1. amorphous HfO2 between Ti3AlC(001) electrodes, interstitial H (4.0 Å into the electrode from the electrode's outer plane; nearest its centre are H at 0.0 Å, Ti at 2.0 Å and Al at 2.0 Å) in a stack: PBEsol on r2SCAN geometries (remark: atoms' shifts narrowly missed their lab check; one small model of the interface; the stack's own moments are left out) initial-state C 1s binding-energy shift caused by the defect (one atom 3.0 Å from the defect's centre) 0.02 eV, initial-state Ti 2p binding-energy shift caused by the defect (one atom 3.5 Å from the defect's centre) 0.01 eV, initial-state Ti 2p binding-energy shift caused by the defect (mean over 5 atoms 3.6 Å from the defect's centre) 0.01 eV
2. SiO2/4H-SiC(11-20) interface, Si vacancy (charge +2; 3.8 Å into the 4H-SiC from the interface; nearest its centre are C at 0.5 Å, C at 1.6 Å and C at 1.6 Å) in a stack: PBEsol on HSE06 geometries (remark: atoms' shifts narrowly missed their lab check; one small model of the interface; atoms move off their sites) initial-state C 1s binding-energy shift caused by the defect (one atom 0.5 Å from the defect's centre) 4.31 eV, initial-state C 1s binding-energy shift caused by the defect (one atom 1.6 Å from the defect's centre, the lower in value of 2 sorts there) 1.84 eV, initial-state C 1s binding-energy shift caused by the defect (one atom 1.6 Å from the defect's centre, the higher in value of 2 sorts there) 1.96 eV, initial-state C 1s binding-energy shift caused by the defect (one atom 1.7 Å from the defect's centre) 1.77 eV, initial-state Si 2p binding-energy shift caused by the defect (one atom 2.9 Å from the defect's centre) 0.83 eV, initial-state Si 2p binding-energy shift caused by the defect (mean over 4 atoms 3.0 Å from the defect's centre, the lower in value of 2 sorts there) 0.87 eV